DFT results

formula & space group & theory & result \\
\hline
ZnGaON & Pmc21 & r²SCAN & c-axis electron effective mass 0.18 m₀; electron effective mass along the b axis 0.19 m₀; m$_{e}$* along a 0.22 m₀ \\
K2S2Zn & No. 72 & r2SCAN+rVV10 & c-axis electron effective mass 0.29 m₀; m$_{e}$* along a 0.31 m₀; electron effective mass along the b axis 0.34 m₀ \\
CdAgK$_{2}$Cl$_{5}$ & Cmc2$_{1}$ & r2SCAN+rVV10 & m$_{e}$* along a 0.39 m₀; electron effective mass along the b axis 0.45 m₀; c-axis electron effective mass 0.49 m₀ \\
Cs4PbO4 & P21/c & r2SCAN+rVV10 & m$_{e}$* at 8° from the ab-plane normal 0.52 m₀; electron effective mass along the b axis 0.56 m₀; electron effective mass in a direction tilted 8 degrees from the a axis 0.57 m₀ \\
C$_{17}$H$_{15}$ClO & P$\bar{1}$ & r2SCAN+rVV10 & effective electron mass along a direction 8° from [010] 2.8 m₀; m$_{e}$* at 20° from the ab-plane normal 9.8 m₀; electron effective mass in a direction tilted 19 degrees from the a axis 25 m₀ \\
ordered FeSe$_{0.5}$S$_{1.5}$ & Pm & r²SCAN & electron m* at 5° relative to [101] 1.1 m₀; electron effective mass along the b axis 2.5 m₀; electron m* at 6° relative to [10$\bar{1}$] 4.1 m₀ \\
In$_{2}$TeSe$_{2}$ & I4$_{1}$md & r2SCAN+rVV10 & ab-plane effective electron mass 0.20 m₀; c-axis electron effective mass 0.21 m₀ \\
AcBa$_{2}$NaTe$_{4}$ & P2/m & r2SCAN+rVV10 & electron effective mass along the b axis 0.28 m₀; conduction-band effective mass along the [101] axis 0.30 m₀; conduction-band effective mass along the [10$\bar{1}$] axis 3.0 m₀ \\
SnTi$_{2}$Zn$_{2}$O$_{7}$ & Cmcm & r²SCAN & c-axis electron effective mass 1.3 m₀; electron effective mass along the b axis 2.2 m₀; m$_{e}$* along a 5.1 m₀ \\
SmCs$_{3}$F$_{6}$ & C2/m & r²SCAN & electron mass in a direction 5° away from the perpendicular to the b–c plane 0.46 m₀; electron effective mass along the b axis 0.50 m₀; conduction-band effective mass at 5° from the c axis 0.58 m₀ \\
VGa$_{2}$I$_{8}$ & C2/m & r2SCAN+U+rVV10 & electron effective mass in a direction tilted 2 degrees from the a axis 0.39 m₀; electron effective mass along the b axis 0.52 m₀; m$_{e}$* at 2° from the ab-plane normal 3.0 m₀ \\
CsNaPtBr6 & P312 & r2SCAN+rVV10 & ab-plane effective electron mass 6.0 m₀; c-axis electron effective mass 4.9 m₀ \\
C32H32N2O4S4 & P-1 & r2SCAN+rVV10 & effective electron mass along a direction 18° from [010] 1.5 m₀; electron mass in a direction 19° away from the perpendicular to the b–c plane 4.3 m₀ \\
Ru$_{2}$MgNa$_{3}$O$_{6}$ & P$\bar{1}$ & r²SCAN & electron m* at 10° relative to [110] 4.3 m₀; electron m* at 16° relative to [1$\bar{1}$0] 8.3 m₀; m$_{e}$* at 12° from the ab-plane normal 16 m₀ \\
AuHgO$_{2}$ & P$\bar{1}$ & r²SCAN & m$_{e}$* at 13° from the ab-plane normal 0.30 m₀; electron m* at 20° relative to [110] 0.48 m₀; electron effective mass in a direction tilted 18 degrees from the a axis 3.4 m₀ \\
SnCaO$_{3}$ & Imma & r²SCAN & m$_{e}$* along a 0.34 m₀; electron effective mass along the b axis 0.38 m₀; c-axis electron effective mass 0.46 m₀ \\
CsNaHg2F8 & P-1 & r²SCAN & electron m* at 2° relative to [110] 4.9 m₀ \\
Ac2SnAt2 & R-3m & r2SCAN+rVV10 & ab-plane effective electron mass 0.28 m₀; c-axis electron effective mass 23 m₀ \\
Y$_{2}$O$_{2}$Te & P6$_{3}$/mmc & r²SCAN & ab-plane effective electron mass 0.59 m₀; c-axis electron effective mass 0.75 m₀ \\
BaSe$_{2}$ & Cm & r2SCAN+rVV10 & electron m* at 3° relative to [101] 0.26 m₀; electron effective mass along the b axis 1.1 m₀; electron m* at 5° relative to [10$\bar{1}$] 1.3 m₀ \\
NpFeCa$_{2}$O$_{6}$ & P$\bar{1}$ & r2SCAN+U & effective electron mass along a direction 8° from [010] 5.3 m₀; electron m* at 9° relative to [10$\bar{1}$] 7.3 m₀; m$_{e}$* at 25° from the ab-plane normal 11 m₀ \\
SmTbS3 & Pnma & r²SCAN & electron effective mass along the b axis 0.37 m₀; c-axis electron effective mass 0.39 m₀; m$_{e}$* along a 0.43 m₀ \\
C$_{15}$H$_{13}$BrCl$_{2}$N$_{2}$O$_{3}$ & P$\bar{1}$ & r2SCAN+rVV10 & electron effective mass in a direction tilted 2 degrees from the a axis 4.4 m₀; effective electron mass along a direction 5° from [010] 42 m₀ \\
RaGd2PtO5 & P4/mbm & r²SCAN & ab-plane effective electron mass 2.6 m₀; c-axis electron effective mass 1.5 m₀ \\
Au6KRb3S5 & No. 157 & r2SCAN+rVV10 & ab-plane effective electron mass 0.55 m₀; c-axis electron effective mass 0.92 m₀ \\
ZnSnF4 & C2/c & r²SCAN & conduction-band effective mass at 4° from the c axis 0.80 m₀; electron mass in a direction 4° away from the perpendicular to the b–c plane 0.90 m₀; electron effective mass along the b axis 4.7 m₀ \\
UOIBr$_{2}$ & C2/m & r2SCAN+rVV10 & electron effective mass along the b axis 7.9 m₀ \\
AlK$_{2}$RbSb$_{2}$ & Ibam & r2SCAN+rVV10 & m$_{e}$* along a 0.17 m₀; c-axis electron effective mass 0.22 m₀; electron effective mass along the b axis 0.27 m₀ \\
Cs$_{5}$HI$_{4}$ & I4 & r2SCAN+rVV10 & ab-plane effective electron mass 0.98 m₀; c-axis electron effective mass 0.65 m₀ \\
IrSi$_{3}$P$_{2}$ & P1 & r²SCAN & electron m* at 6° relative to [101] 0.14 m₀; electron m* at 21° relative to [1$\bar{1}$$\bar{1}$] 0.71 m₀; electron m* at 22° relative to [110] 1.4 m₀ \\
C$_{32}$H$_{26}$F$_{10}$N$_{2}$O$_{4}$ & P$\bar{1}$ & r2SCAN+rVV10 & electron m* at 16° relative to [1$\bar{1}$0] 50 m₀ \\
PuCs$_{2}$Br$_{2}$Cl$_{4}$ & I4/mmm & r2SCAN+rVV10 & ab-plane effective electron mass 29 m₀; c-axis electron effective mass 47 m₀ \\